{"formula": "bare W(110) against amorphous Si3N4 having 4.3 NH2 and 4.3 NH sites per nm²", "case": "initial uptake of HfCl4 after the inhibitor trimethylamine (100 Pa; a full layer wherever it stays), P_prec = 10 Pa", "xc": "transition-state theory on r2SCAN+rVV10 (no better than guessing on published processes)", "remark": "this method missed its lab check on sticking probabilities; first steps on ideal surfaces, not a film's selectivity; one patch of a glass that a learned potential made; the limits are for a further step that takes 1 s or no time; the slab has a lower form; this approach missed its lab check on selectivity; uptake on Si3N4 may be too high; uptake on W(110) is rough", "lower limit of log10 of the uptake-rate ratio W(110)/Si3N4 at 150 °C": -6.2, "lower limit of log10 of the uptake-rate ratio W(110)/Si3N4 at 250 °C": -8.4, "lower limit of log10 of the uptake-rate ratio W(110)/Si3N4 at 350 °C": -9.9, "upper bound on log10 of the uptake-rate ratio, W(110) to Si3N4, at 150 °C": -2.5, "upper bound on log10 of the uptake-rate ratio, W(110) to Si3N4, at 250 °C": -2.9, "upper bound on log10 of the uptake-rate ratio, W(110) to Si3N4, at 350 °C": -3.1}